Crystal  Symmetry  experiment  Functional  Remark  Result
wurtzite CdTe  P63mc  -  DFT-HSE06  -  complexity factor of the holes in HSE06 0.9; hole mass in HSE06, in the lightest direction 0.53 mₑ; hole mass in HSE06, in the heaviest direction 0.84 mₑ; least vertical distance from the holes' band to the next, near its edge, in HSE06 0.04 eV; assured complexity factor of the holes in HSE06 0.9; assured density-of-states mass of the holes in HSE06 0.57 mₑ
orthorhombic ditungsten carbide (101) contact to orthorhombic red lead (110)  -  -  r2SCAN+rVV10 with HSE06 band edges  this method failed a lab check: a barrier's change between two metals on one substrate  electron barrier 0.299 eV; hole barrier 1.44 eV
titanium nitride (001) coating on Ta-terminated ditantalum nitride (0001) (ε-Fe2N structure)  -  -  r2SCAN+rVV10  -  work of separation 3.35 J/m²; spacing 2.03 Å
anti-ThCr2Si2-type La2BiO2 (101)/Heusler Co2MnSn (111)  -  -  r2SCAN+rVV10  -  work of separation 2.58 J/m²; shortest distance across 1.89 Å; contact potential -0.589 eV
Fm-3m PrH2(111) on Pmc21 ScAlN2(010) [wurtzite (10-10)]  -  -  r2SCAN+rVV10 with HSE06 band edges  this method failed a lab check: a barrier's change between two metals on one substrate; 4f levels left out  electron barrier 1.68 eV; hole barrier 2.53 eV
barium plutonate  Pm-3m  BaPuO3 (phase not stated): formation enthalpy = -1654.2 kJ/mol (single crystal, 298 K, calorimetry)  DFT-r2SCAN  -  formation energy -3.29 eV/atom
MoSeTe on PtTeSe  -  -  r2SCAN+rVV10  -  binding energy 16.6 meV/Å²; spacing 3.62 Å; interface dipole -0.309 eV
LaSi on InAs(001)  -  -  r2SCAN with HSE06 band edges  this method failed a lab check: a barrier's change between two contacts on one III–V crystal; this method failed a lab check: a barrier's change between two nitrides or other such compounds on Si or Ge  electron barrier -0.384 eV; hole barrier 0.633 eV
hexagonal scandium diboride (0001)/palmierite-type Ba3P2O8 (0001)  -  -  r2SCAN+rVV10  -  shortest distance across 3.45 Å; interface dipole 1.44 eV
P63/mmc TaS2(0001) on P63/mmc WS2(0001)  -  -  r2SCAN+rVV10 with HSE06 band edges  this method failed a lab check: a barrier's change between two metals on one substrate  electron barrier 1.37 eV; hole barrier 0.137 eV
AlAs1−xPx (x = 0.3125)/AlxGa1−xAs (x = 0.4375) (substrate: GaAs(001))  -  -  HSE06 with spin–orbit coupling  -  electron barrier from the first layer into the second 0.426 eV; hole barrier from the first layer into the second -0.440 eV; calculated first layer's gap 1.93 eV; calculated second layer's gap 1.92 eV
tetragonal copper aluminum diselenide (110)/tetragonal Si3Ge (112) [diamond structure (110)]  -  -  r2SCAN+rVV10  -  work of separation 1.83 J/m²; shortest distance across 2.24 Å; interface dipole -0.287 eV